Computed values

compound; case; functional; remark; result
water attack on Si(GeH3)F2–H (molecular model of SiGe) with Si–H bond scission in the aqueous phase; associative pathway in pure water, 3 extra explicit H2O; ωB97M-V/SMD//B3LYP-D4; "this method missed its lab check; the change with temperature is unreliable"; "ΔG‡(80 °C, largest rise from reactants or any earlier minimum) 75.2 kJ/mol; decadic logarithm of the Eyring–Polanyi rate per bond in s⁻¹ at 80 °C in neat water 1.7; ΔG‡(160 °C, largest rise from reactants or any earlier minimum) 87.7 kJ/mol; decadic logarithm of the Eyring–Polanyi rate per bond in s⁻¹ at 160 °C in neat water 2.4"
amorphous Al2O3 film surface with an areal OH density of 7.2/nm²; "reaction O-H* + MoOCl4 → O-MoOCl3* + HCl at a full inhibitor layer of (dimethylamino)trimethylsilane (bound by SiMe3(NMe2) + H* → SiC3H9* + C2H7N; 2.7 per nm²), A = 1.11 nm², P = 10 Pa"; transition-state theory on optB88-vdW//r²SCAN+rVV10; "not checked against measurements; one patch of a glass that a learned potential made; the slab has a lower form; with estimated vibrations"; "log10 of the site-normalised net rate (s⁻¹) at 250 °C, parallel reactions not considered -4.7; log10 of the site-normalised net rate (s⁻¹) at 400 °C, parallel reactions not considered -3.7; log10 of the site-normalised net rate (s⁻¹) at 550 °C, parallel reactions not considered -3.1"
In-doped wurtzite AlN with In on 16.7% of cation sites; (0001) film, in-plane biaxial strain +3%, a single quasi-random Al40In8N48 configuration; r²SCAN+rVV10; this method missed its lab check; piezoelectric coupling coefficient k_t^2 12.6 %
HfCp adsorbed on Hf/N-terminated HfN(100); -; optB88-vdW//rev-vdW-DF2; "the same calculation in rev-vdW-DF2 missed its lab check; the program warned about an electronic state"; formation energy relative to Hf(s), CH4(g) and H2(g) 5.06 eV